Calculated properties

amorphous indium zinc oxide with an atomic In:Zn ratio of 2:1, O atom (bonded to 3 In and 1 Zn; 3.75 Å from the defect) at an O vacancy with one H 2.8 Å away (charge -1; as H on metal; the missing O was bonded to 3 In; the metals nearest to the vacant site are In at 1.4 Å, Zn at 2.0 Å, Zn at 2.4 Å, In at 2.5 Å and Zn at 3.2 Å) / HSE06 on r2SCAN geometries (remark: such values missed their lab check; a learned potential made the glass; the structure isn't a minimum in HSE06; it may ionize in a larger cell; metals trap two of the electrons, and in HSE06 such forms are almost never as stable as charge +1) / ¹⁷O quadrupolar coupling constant C_Q: -2.91 MHz
pristine Cu(111) after an uptake of 1.5 I atoms nm⁻², recoil ejection of CuI from the surface, kick along the outward normal to the group CuI as a whole with ligands that it shared with its neighbours, which has 9 Cu-Cu and 2 I-Cu bonds to the surface and whose Cu lies 2.22 Å below the highest atom, 0.66 nm² cell at 0 K / r2SCAN meta-GGA / average Cu–Cu bond distance to the substrate before the kick: 2.53 Å / mean length of its I-Cu bonds to the surface before the kick: 2.67 Å / initial Cu-I bond length within the group: 2.67 Å / initial net Bader charge of the group: -0.24 e / net atomic charge from Bader analysis of the Cu atom about to be kicked: 0.06 e / average QTAIM charge of the Cu atoms directly bonded to it before the impulse: 0.01 e
NbSi2 (P6222), O migration by the interstitial mechanism, in the fastest direction, within the (001) plane, under 1 bar of O2, as if the solution stayed dilute and no compound formed / r2SCAN + harmonic transition-state theory (remark: not checked against measurements; reaching this path from the most stable site may cost more; beyond the dilute limit, so only a formal value) / log10 permeability in atoms/(m·s) at 100 °C: 14.9 / log10 permeability in atoms/(m·s) at 400 °C: 15.9
amorphous indium gallium zinc oxide with an atomic ratio of In:Ga:Zn = 2:2:1, O atom (neighbours Ga at 1.81 Å (which has 4 O), Zn at 2.00 Å (5 O), In at 2.15 Å (6 O), In at 2.51 Å (6 O)), defect-free, melt-quenched sample 8, broadened by 1 eV, energy scale aligned to the experimental peak of ZnO / LAK with a full core hole on r2SCAN geometries (remark: such values missed their lab check; a learned potential made the glass) / rising-edge energy at 0.25 Mb in the O K-edge absorption spectrum: 532.05 eV / absorption-weighted mean photon energy ⟨E⟩ at the O K edge from 528 to 548 eV: 538.73 eV / oxygen K-edge absorption peak energy (1st of 3 peaks): 534.5 eV / O K-edge absorption peak energy (2nd of 3 peaks): 538.3 eV / E_peak (O K-edge absorption, peak 3 of 3): 542.1 eV
SiH3Cl adsorbate on a bare m-HfO2(-111) slab, coverage 0.76 per nm², reacted: split into SiH3 (on O) and Cl (on Hf), 1 Si-Cl bond opened / RPBE-D3//r2SCAN+rVV10 (remark: not checked against measurements; other products may be lower) / energy change on reactive adsorption of the gas-phase molecule (negative if exothermic): -1.81 eV
m-O2Zr, Co substituting for Zr (CoZr), charge 0, spin 5/2, about C1 symmetry, nucleus: O with 3 Zr at 2.13 to 2.30 Å and 1 Co at 2.15 Å, 2.15 Å from the atom with the most spin / HSE06 hybrid DFT / ¹⁷O HFC principal value A_ii (lowest in magnitude): -5.22 MHz / ¹⁷O principal hyperfine coupling constant (middle by magnitude): -6.68 MHz / ¹⁷O A-tensor eigenvalue of largest magnitude: -13.3 MHz / core-polarisation term of the isotropic ¹⁷O HFCC: 2.08 MHz
gaseous Cu(acac)(C2H4), name: (acetylacetonato)(ethylene)copper / binary-encounter-Bethe (BEB) theory on G0W0 levels//ωB97X-D3(BJ) (remark: not checked against measurements) / total cross section for ionization by electron impact at 10 eV: 0.457 Å² / total cross section for ionization by electron impact at 12 eV: 1.33 Å² / total cross section for ionization by electron impact at 15 eV: 3.36 Å² / total cross section for ionization by electron impact at 20 eV: 8.24 Å² / total cross section for ionization by electron impact at 30 eV: 15.8 Å² / total cross section for ionization by electron impact at 50 eV: 22.7 Å²
C-type O3Sc2, Bi substituting for Sc (BiSc), at the 8a Wyckoff position with 6 O nearest neighbours, average distance 2.12 Å / DD-RSH-CAM (remark: spin-orbit coupling matters here, and is left out; the host's gap may be too wide) / charge-state transition level (+2/0) referenced to the VBM: 2.99 eV / charge-state transition level (+2/0) under the CBM: 4.29 eV / charge-state transition level (0/-2) referenced to the VBM: 5.84 eV / charge-state transition level (0/-2) under the CBM: 1.44 eV
the reaction NiCp(NO)* → Ni(Cp)* + NO* on Ni-terminated δ-Ni2Si(100) (axes b < a < c) precovered with 3.8 Cl per nm², 1.05 nm² cell / harmonic transition-state theory on RPBE//rev-vdW-DF2 (remark: the layer rearranges into a higher form than its reference, and a lower one may exist; may be too fast, as any rise to the separated fragments isn't counted) / log10 of the reactive uptake coefficient at 300 °C, excluding site blocking by the layer: -3.8
(0001)-oriented β-Si3N4 with surface concentrations of 6.0 × 10¹⁴ OH/cm² and 6.0 × 10¹⁴ NH/cm², C atom (bonded to 3 H and Al; one of 3 alike) of intact adsorbed AlMe3, θ = 0.67 nm⁻² / r2SCAN ΔSCF on r2SCAN+rVV10 geometries (remark: its lab check passed, but had no case like this; the surface is metastable, as it has a lower form) / C 1s core ionization energy (relative to the vacuum level of the surface with no adsorbate, calibrated using one experimental peak): 288.48 eV
reaction Ti(N(CH3)2)3Cp(g) + 5/2 SiH2Cl2(g) → TiSi2(s) + CpH(g) + 3 CH3NCH2(g) + 1/2 SiCl2(g) + 3/2 H2(g) + 4 HCl(g) / ωB97M-V with measured sublimation enthalpies and rev-vdW-DF2's formation energy of the solid (remark: this method missed its lab check) / ΔH_r at 298 K: 6.75 eV
amorphous InGaZnO4 of low density (5.24 g/cm³), Ga atom (bonded to 4 O; 3.44 Å from the defect) at interstitial H (charge -1; as a hydroxyl; nearest metals Zn at 2.6 Å, In at 2.7 Å, Ga at 3.4 Å, Ga at 3.5 Å and Zn at 3.6 Å) / r2SCAN meta-GGA (remark: not checked against measurements; a learned potential made the glass; metals trap two of the electrons, and in HSE06 such forms are almost never as stable as charge +1; includes a lasting rearrangement of the glass; without the cell's charged background, about 0.2 eV higher per unit of positive charge; with the core hole its sign may differ) / Ga 1s binding energy shift without final-state effects, relative to the Ga average in the defect-free film: 0.26 eV / initial-state ΔBE(Ga 1s) vs. the same atom without the defect: 0.16 eV